Simulation summary

We ran LAK on orthorhombic Ta3WN4 (Imm2) (+1% biaxial strain parallel to (010)) and found that its density of states within about 0.2 eV of the Fermi level is 0.262 states/eV per atom.
When monoclinic Mg2Hg2Se3Te (Cm) is calculated with GLLB-SC (remark: doubtful), the hole mass (harmonic mean over directions) is 0.333 m_e.
We ran WC on orthorhombic GeAs2STe3 (Imm2) (fixed GeSb2STe3 cell) and found that its calculated band gap is 0.00 eV.
When CsCl-type PdLi (Pm-3m) (+1% biaxial strain in the (001) plane) is calculated with PBEsol (remark: without LO-TO splitting), the highest zone-center phonon frequency is 396 cm-1.
We ran PBEsol+U on TiVO4 (Cmmm) (+1% biaxial strain in the (010) plane, other dimensions held) and found that its net magnetic moment is 0.17 μB/atom.
We ran MACE-MPA-0 (machine-learned potential) on rhombohedral La2InGaO6 (R3) and found that its formation energy is -2.62 eV/atom.
We ran r2SCAN on In3GaAs4 (R3m) (+0.8% biaxial strain in the (0001) plane) and found that its strain normal to the (0001) plane is -0.442 %.
When tetragonal W8CoCuSi2 (P422) is calculated with PBEsol, the density is 16.12 g/cm³, the mean distance to the nearest neighbour is 2.492 Å, the lattice constant a is 5.900 Å, the lattice constant c is 4.880 Å and the mean distance from the Cu site to its 10 nearest neighbours is 2.513 Å.
When trigonal HfZr2N3 (P-3m1) is calculated with PET-OMat-S (machine-learned potential), the lowest optical phonon at the zone centre (negative if imaginary) is 111.3 cm⁻¹.
We ran MS2 on GeSi5 (P3m1) (+2.25% biaxial strain in the (0001) plane, other dimensions held) and found that its calculated band gap is 0.97 eV.
When trigonal Ru6Ir (P-3m1) is calculated with SevenNet-0 (machine-learned potential), the lowest optical phonon at the zone centre (negative if imaginary) is 16.98 cm⁻¹.
When cubic ZrIn3N4 (Pm-3m) is calculated with PBEsol, the lowest optical phonon at the zone centre (negative if imaginary) is 117.6 cm⁻¹.
We ran PBEsol on orthorhombic TaTi7Si8 (Pmmm) and found that its density is 5.356 g/cm³, its mean distance to the nearest neighbour is 2.603 Å, its lattice constant a is 3.581 Å, its lattice constant b is 7.578 Å, its lattice constant c is 8.462 Å and its mean distance from the Ta site to its 12 nearest neighbours is 2.761 Å.
We ran LDA on orthorhombic MgMnSSe (Pmm2) (remark: not the ground state) and found that its hole mass (harmonic mean over directions) is 0.395 m_e and its largest spin moment on one atom is 4.680 μB.
We ran r2SCAN on orthorhombic NiAuSn8 (C222) and found that its volume is 24.1 Å³/atom.
We ran PBE on orthorhombic W5Ge3Si7 (Fmm2) (+1.5% biaxial strain parallel to (001)) and found that its volume is 14.5 Å³/atom.
We ran PBE+U on hexagonal EuPd2Zn2Al (P6/mmm) and found that its lattice constant a is 9.404 Å and its lattice constant c is 4.406 Å.
We ran PBE on tetragonal Fe4VC2P (I4/mcm) and found that its volume is 9.4 Å³/atom.
When monoclinic Pt3NiGeSi3 (Pm) (external pressure of 16 GPa) is calculated with optB88-vdW, the volume is 14.0 Å³/atom.
When tetragonal BaTiO3 (barium metatitanate) (I4/m) (+1% biaxial strain parallel to (001)) is calculated with AM05 (remark: doubtful), the mean electron effective mass is 2.19 m_e. In experiments on unstrained BaTiO3 (P4mm), the electron mass is 6.5 m_e.
We ran r2SCAN+rVV10 on tetragonal LuPtBi (P42/mmc) and found that its density of states within about 0.2 eV of the Fermi level is 0.420 states/eV per atom.
When monoclinic MgZnO2 (C2/m) is calculated with PBE, the lattice constant a is 10.08 Å, the lattice constant b is 3.039 Å, the lattice constant c is 5.251 Å, the density is 5.104 g/cm³, the mean distance to the nearest neighbour is 2.134 Å and the β of the conventional cell is 100.1 °.
We ran PBEsol on trigonal MgGeN2 (magnesium germanium nitride) (P3m1) (uniaxial strain ∥ [0001]: +1.5%) and found that its lowest optical phonon at the zone centre (negative if imaginary) is 153.6 cm⁻¹.
We ran vdW-DF-cx on tetragonal NiCu (I41/amd) (remark: doubtful) and found that its density of states within about 0.2 eV of the Fermi level is 1.173 states/eV per atom.
When trigonal ZnMnSeS (P3m1) ((0001)-plane biaxial strain: +1.6%, cell clamped out of plane) is calculated with MACE-MPA-0 (machine-learned potential), the energy relative to the unstrained cell is 3.775 meV/atom and the mean in-plane stress, positive in tension is 1.589 GPa.
When trigonal Al8P2As3Sb3 (P3m1) is calculated with r2SCAN, the lattice constant a is 4.098 Å, the lattice constant c is 27.07 Å, the density is 3.660 g/cm³ and the mean distance to the nearest neighbour is 2.480 Å.
When rutile GeO2 (P42/mnm) (+2.4% biaxial strain in the (001) plane) is calculated with HSE06@PBE, the calculated band gap is 3.20 eV. When unstrained GeO2 (rutile, P42/mnm) is measured, the band gap is 4.68 eV.
We ran LDA on monoclinic BiMnS3 (C2/m) (remark: doubtful: the gap is so narrow that the bands may be inverted) and found that its mean electron effective mass is 0.51 m_e.
We ran PBE on cubic hafnium(IV) oxide and found that its hole mass (harmonic mean over directions) is 0.735 m_e.
When Ga4PAsSb2 (P1) (Cm order with 54% unlike pairs) is calculated with PBE, the lattice constant a is 4.184 Å, the lattice constant b is 7.262 Å, the lattice constant c is 7.233 Å, the density is 5.036 g/cm³ and the mean distance to the nearest neighbour is 2.498 Å.
We ran PBE on zinc-blende indium monophosphide (F-43m) ((001)-plane biaxial strain: -4.5%, cell clamped out of plane) and found that its energy relative to the unstrained cell is 50.80 meV/atom and its mean in-plane stress, positive in tension is -7.414 GPa.
We ran PBEsol on rhombohedral BiS3 (R3m) and found that its density of states within about 0.2 eV of the Fermi level is 0.534 states/eV per atom and its mean Fermi velocity is 3.993 10⁵ m/s.